We ran r²SCAN+rVV10 on Zn2IrBr8 in C2/m, monoclinic and found that its hole mass (along c) is 1.9 m_e, its hole mass (along b) is 4.2 m_e and its hole mass (along a) is 8.2 m_e.
When C7H8BrNO in P-1, triclinic is calculated with r²SCAN+rVV10, the hole mass (at 10° from b) is 8.3 m_e.
When monoclinic La2ZnMnO6 is calculated with r²SCAN+U, the hole mass (along b) is 1.2 m_e, the hole mass (at 14° from a) is 1.8 m_e and the hole mass (at 14° from the normal to the ab plane) is 2.2 m_e.
We ran r²SCAN+U on Mn5Si2O10 in P21/c, monoclinic and found that its hole mass (along b) is 5.3 m_e, its hole mass (along c) is 8.9 m_e and its hole mass (normal to the bc plane) is 48 m_e.
When RbScCr2O8 in C2/m, monoclinic is calculated with DFT (r2SCAN), the hole mass (along b) is 1.7 m_e, the hole mass (at 27° from a) is 5.9 m_e and the hole mass (at 27° from the normal to the ab plane) is 19 m_e.
When Sr(ClO4)2·9H2O in Cmcm, orthorhombic is calculated with r²SCAN+rVV10, the hole mass (along a) is 13 m_e, the hole mass (along b) is 24 m_e and the hole mass (along c) is 24 m_e.
We ran r²SCAN+U on dibarium ferrite in Imma, orthorhombic and found that its hole mass (along a) is 0.48 m_e, its hole mass (along c) is 0.76 m_e and its hole mass (along b) is 15 m_e.
We ran r²SCAN+U on Ac2CoSnO6 in C2/m, monoclinic and found that its hole mass (along b) is 0.59 m_e, its hole mass (along c) is 0.79 m_e and its hole mass (normal to the bc plane) is 32 m_e.
When Bi2ZrO5 in Pnma, orthorhombic is calculated with DFT (r2SCAN), the hole mass (along b) is 0.44 m_e, the hole mass (along a) is 0.70 m_e and the hole mass (along c) is 1.4 m_e.
We ran r²SCAN+rVV10 on CsCmSe2 in R-3m, rhombohedral and found that its hole mass (in the ab plane) is 0.58 m_e and its hole mass (along c) is 6.9 m_e.
We ran r²SCAN+U on CuFe2Ti3(PO4)6 in P1, triclinic and found that its hole mass (at 12° from the normal to the bc plane) is 32 m_e.
We ran r²SCAN+rVV10 on Hg(PF6)Br in P1 and found that its hole mass (at 2° from a) is 2.5 m_e and its hole mass (at 2° from the normal to the ac plane) is 19 m_e.